crystal; symmetry; case; method; remark; result
ZrNiGa; P-62m; -; MS-B86bl; -; density of states within about 0.4 eV of the Fermi energy 0.468 states/eV per atom
V2PdAuS4; P-3m1, #164; Ta_{V} defect, 1 in every 8 substituted; rev-vdW-DF2; -; density of states within about 0.4 eV of the Fermi energy 0.392 states/eV per atom
Pd5SnGe; P4/mmm; neutral Pd-on-Sn antisite, 28-atom cell; r2SCAN; -; density of states within about 0.4 eV of the Fermi energy 0.365 states/eV per atom
YTi2Co3; P4/mmm, #123; Sc_{Ti} defect, 1 in every 8 substituted; HSE06; -; "density of states within about 0.4 eV of the Fermi energy 0.357 states/eV per atom; degree of spin polarisation around E_F 42.93 %; total spin magnetic moment of the cell 7.855 Bohr magnetons; maximum atom-resolved spin moment 1.760 Bohr magnetons"
Fe4CoNi15; P4/mmm, #123; -; r2SCAN; -; "density of states within about 0.4 eV of the Fermi energy 0.715 states/eV per atom; degree of spin polarisation around E_F -62.51 %; maximum atom-resolved spin moment 3.197 Bohr magnetons"
LaNi2In; P6_3/mmc, #194; Ba_{La} defect, 1 in every 8 substituted; r²SCAN+SOC; -; density of states within about 0.4 eV of the Fermi energy 0.697 states/eV per atom
SrMg6Au4; P-6m2, #187; V_{Au}⁰ defect (9-fold site), 33-atom host supercell; r2SCAN; -; density of states within about 0.4 eV of the Fermi energy 0.407 states/eV per atom
LaYGa2; I4/mmm, #139; -; MGGAC; -; density of states within about 0.4 eV of the Fermi energy 0.415 states/eV per atom
MgGa3; Pm-3m, #221; Ga_{i}⁰ defect, 32-atom host supercell; r2SCAN; doubtful; density of states within about 0.4 eV of the Fermi energy 0.348 states/eV per atom
VCl2I; Amm2; -; r²SCAN+D3(BJ); doubtful: the average over energy may be far from the value at the Fermi level itself, and can even change the other way; density of states within about 0.4 eV of the Fermi energy 0.349 states/eV per atom
RuNi3Si4; R3, #146; -; PBEsol; -; density of states within about 0.4 eV of the Fermi energy 0.305 states/eV per atom
ZrMoZn4; F-43m, #216; Zn_{Zr}⁰ defect, 24-atom host supercell; LDA; -; density of states within about 0.4 eV of the Fermi energy 0.716 states/eV per atom
PdAu4In; C2/m, #12; -; HLE17; -; density of states within about 0.4 eV of the Fermi energy 0.281 states/eV per atom
Ta7W5; Cmmm, #65; W_{Ta}⁰ defect (next to 8 Ta), 24-atom host supercell; r²SCAN+SOC; -; density of states within about 0.4 eV of the Fermi energy 0.774 states/eV per atom
Ir2Cu2SO5; Cm; -; PBEsol; -; density of states within about 0.4 eV of the Fermi energy 0.567 states/eV per atom
SnSi15; P3m1; neutral Si vacancy (site 8 of 15), 64-atom cell; GFN1-xTB (tight binding); -; density of states within about 0.4 eV of the Fermi energy 0.161 states/eV per atom
Ge7Sb; R3m; -; HSE06; doubtful: the k-mesh, or the interpolation on it, may be too coarse; density of states within about 0.4 eV of the Fermi energy 0.300 states/eV per atom
HfNb2Mo3; P4/mmm, #123; Ta_{Nb} defect, 1 in every 8 substituted; r2SCAN; -; density of states within about 0.4 eV of the Fermi energy 1.018 states/eV per atom
Ba2FeBiO6; I4/mmm, #139; V_{O}⁰ defect, 30-atom host supercell; r2SCAN; not the ground state; "density of states within about 0.4 eV of the Fermi energy 0.098 states/eV per atom; degree of spin polarisation around E_F 62.90 %; total spin magnetic moment of the cell 11.03 Bohr magnetons; maximum atom-resolved spin moment 3.339 Bohr magnetons"
MnFe5PdNi3; P4mm, #99; Al_{Ni} defect (site 2 of 3), 6.67% Al doping; r2SCAN; -; "density of states within about 0.4 eV of the Fermi energy 0.631 states/eV per atom; degree of spin polarisation around E_F -54.13 %; total spin magnetic moment of the cell 101.5 Bohr magnetons; maximum atom-resolved spin moment 3.553 Bohr magnetons"
W2B; I4/mcm, #140; Al_{B} defect, 1 in every 8 substituted; HISS; -; density of states within about 0.4 eV of the Fermi energy 0.371 states/eV per atom
Ag11CuSn3Sb; Pmm2; neutral Ag vacancy (site 2 of 6), 32-atom cell; PBEsol; -; density of states within about 0.4 eV of the Fermi energy 0.268 states/eV per atom
HfTi2VSi8; P1, #1; -; GAM; -; density of states within about 0.4 eV of the Fermi energy 0.439 states/eV per atom
MgWRh2; P4/mmm, #123; Ta_{W} defect, 1 in every 8 substituted; HSE06; -; density of states within about 0.4 eV of the Fermi energy 0.418 states/eV per atom